Within LDA, orthorhombic Mg₆PdSb [Amm2] is found to have a calculated band gap Eg of 0.00 eV. Within Buckingham (force field), brookite TiO₂ ((001)-plane biaxial strain: +1%, cell clamped out of plane) is found to have a strain energy Es of 2.794 meV per atom and an average in-plane stress (tensile positive) of 4.178 GPa. Within MS2, cubic Na₂O [Pn3̄m] (using the Ag₂O cell parameters) is found to have a calculated band gap Eg of 0.87 eV. Within rVV10, Pb4S2TeSe [Pm] (remark: without LO-TO splitting) is found to have a maximum zone-center phonon frequency (no LO-TO splitting) of 189 cm^-1. W2MoO9 [P-3m1] (+1% biaxial strain in the (0001) plane) was studied in PBE (remark: doubtful), where its CBM effective mass equals 0.23 m_e. LuH3O3 [P63] (+3% biaxial strain in the (11-20) plane, other dimensions held) was studied in PBEsol (remark: doubtful), where its strain energy Es equals 7.969 meV per atom. Within PBE, hexagonal CaFCl [P6₃/mmc] ((112̄0) biaxial strain, ε = +1%) is found to have a lattice parameter along the a axis of 3.946 Å, a c lattice constant of 8.498 Å, a volumetric mass density of 2.768 g/cm³, a mean distance to the closest neighbouring atom of 2.536 Å, a smallest first-neighbour distance of chlorine of 3.081 Å and a distance from chlorine to the furthest atom in its first coordination sphere of 3.159 Å. Within r2SCAN, CoCr2O4 [F-43m] (-0.75% biaxial strain in the (111) plane) is found to have a lattice parameter along the a axis of 8.315 Å, a volumetric mass density of 5.245 g/cm³, a mean distance to the closest neighbouring atom of 1.967 Å, a smallest first-neighbour distance of cobalt of 1.957 Å, a distance from cobalt to the furthest atom in its first coordination sphere of 1.964 Å and an ε⊥ (normal to the (111) plane) of 0.632 %. Experiment gives unstrained CoCr2O4 (spinel, Fd-3m) a density of 5.26 g/cm³ (X-ray density). Within EAM (force field), orthorhombic TiTaAl₆ [Cmmm] ((001) biaxial strain, ε = +1.5%) is found to have a mean atomic volume of 17.1 Å³ per atom. Within PBEsol, monoclinic InAuAlAs₃ [Cm] (using the InGaAlAs₃ cell parameters) is found to have an average DOS within approximately ±0.2 eV of the Fermi level of 0.512 states/eV per atom. Within LDA, tetragonal Sr₂TiRuO₆ [P4/mmm] ((001) biaxial strain, ε = -0.75%) is found to have an average DOS within approximately ±0.2 eV of the Fermi level of 0.395 states/eV per atom. orthorhombic BaMg₁₄Ga [Amm2] was studied in r2SCAN, where its average DOS within approximately ±0.4 eV of the Fermi level equals 0.451 states/eV per atom. Within LDA, tetragonal MgZrO₃ [P4mm] (remark: doubtful) is found to have a mean atomic volume of 13.5 Å³ per atom. Within HSE06@PBE, rhombohedral K₂ClBr [R3̄m] (+1.5% strain applied along the [112̄0] axis) is found to have a calculated band gap Eg of 5.59 eV. magnetite (Fe₃O₄) [Fd3̄m] (+1.2% strain applied along the [111] axis) was studied in PBE (remark: not the ground state), where its average DOS within approximately ±0.4 eV of the Fermi level equals 0.956 states/eV per atom, its degree of spin polarisation around EF equals -32.50 %, its maximum site-projected spin moment equals 3.886 μ_B, its strain energy Es equals 0.692 meV per atom and its applied uniaxial stress (σ > 0 for tension) equals 1.977 GPa. In experiments on unstrained Fe3O4 (Fd-3m), the ordered moment is 3.7 μB (powder, for Fe, 298 K, B (octahedral) site, room temperature uncertain). GeSnO2 [P4mm] was studied in PET-OMat-S (machine-learned potential), where its mean atomic volume equals 16.5 Å³ per atom.